Computed values

Within r2SCAN+U, YCrSnO6 [Cc, monoclinic] is found to have a net spin moment of 0.11 μB/atom.
Within r2SCAN, V5GaGe2 [I4/mcm, tetragonal] is found to have a formation energy of -0.40 eV atom⁻¹.
CsAgIn2Br8 [P-3, trigonal] was studied in r2SCAN with spin–orbit coupling, where its E_g (r2SCAN+SOC) equals 2.35 eV.
Within r2SCAN+rVV10, C12H12F6N2O4Si [P21/c] is found to have a C 2p PDOS per atom integrated over occupied states of 2.7, a centre of gravity of the occupied C 2p states with respect to the top of the valence band of -4.47 eV, an O 2p PDOS per atom integrated over occupied states of 4.7, a centre of gravity of the occupied O 2p states with respect to the top of the valence band of -2.99 eV, a F 2p PDOS per atom integrated over occupied states of 5.7 and a centre of gravity of the occupied F 2p states with respect to the top of the valence band of -2.57 eV.